{"formula": "diamond cubic Si", "sg": "Fd-3m", "case": "Ag on Si's site next to interstitial H, charge +1, spin 1/2, about C1 symmetry, nucleus: Si with 4 Si at 2.35 to 2.36 Å, 3.75 Å from the atom with the most spin", "xc": "r²SCAN on HSE06 geometries", "remark": "the isotropic part lacks core polarization", "²⁹Si isotropic hyperfine coupling constant [MHz]": -22.8, "silicon-29 dipolar hyperfine coupling constant (A∥ − A_iso)/2 [MHz]": -4.95}